DFT results

compound; symmetry; case; method; result
rhombohedral Cu8PdSc3; R-3m, no. 166; -; r2SCAN; "mass density 7.17 g/cm^3; energy relative to the most stable decomposition products 57 meV atom⁻¹; cohesive energy (E_coh) 4.21 eV/atom; N(E_F) 0.66 per eV per atom"
tetragonal MgLi2GeTe4; I-42m, no. 121; -; HSE06; "calculated minimum direct band gap 1.84 eV; calculated band gap with SOC 1.43 eV; mass density 4.18 g/cm^3; energy relative to the most stable decomposition products 13 meV atom⁻¹"
V4SiC3; P63/mmc; -; r2SCAN; cell volume per atom 10.1 Å^3/atom
tetragonal CuTa2; I4/mmm, no. 139; -; r2SCAN; calculated electronic band gap 0.00 eV
wolframite-type MoMnO4; -; start: HSE06; DFT (HSE06); HSE06 starting-point band gap for G0W0 2.52 eV
Zr2WSi2; P4/mbm; -; the Boltzmann equation for a metal (on r2SCAN's electron-phonon coupling, with PBEsol's spin-orbit correction); "r2SCAN electron mean free path at 300 K, including any spin-orbit correction 8.0 nm; phonon contribution to the electrical resistivity at 300 K at the r2SCAN level, with any spin-orbit coupling (SOC) correction included 57.73 μΩ cm; r2SCAN square-wire resistivity ρ (w = 8 nm, T = 300 K, any SOC correction included) 109.4 μΩ cm; electron Drude lifetime τ_D at T = 300 K from r2SCAN, with spin–orbit correction if any 19.9 fs; ρ_max/ρ_min over crystal directions 1.22; electrical resistivity due to phonon scattering at 300 K along the least resistive direction 54.27 μΩ cm"
karrooite (MgTi2O5); Cmcm; -; Boltzmann equation in r2SCAN; "coherence fraction κ_C/(κ_P + κ_C) at 300 K from r2SCAN BTE calculations 7.20 %; max/min LTC anisotropy at 300 K (DFT-r2SCAN + BTE) 1.17; lattice thermal conductivity along the least conductive direction at 300 K (r2SCAN) 9.22 W m-1 K-1; average phonon linewidth-to-frequency ratio at 300 K from the Boltzmann transport equation with r2SCAN 2.87 %; isotropic average of the lattice thermal conductivity tensor at 300 K (Boltzmann transport, r2SCAN meta-GGA) 9.88 W m-1 K-1"
HfGe2; P6222; (10-10) surface; r2SCAN; WF 3.87 eV